rutile TiO2 (P42/mnm), interstitial H next to interstitial H, charge +1, spin 1/2, about C1 symmetry, nucleus: Ti with 6 O at 1.87 to 2.03 Å, 2.87 Å from the atom with the most spin by r²SCAN on HSE06 geometries (remark: hardly checked against measurements for such a metal; this charge is never the stable one; much of the isotropic part may be the PAW potential's error; the orbital term is left out, and may be large; in a test radical the isotropic part was over 25% off the all-electron value) => ⁴⁷Ti isotropic hyperfine coupling constant 1.37 MHz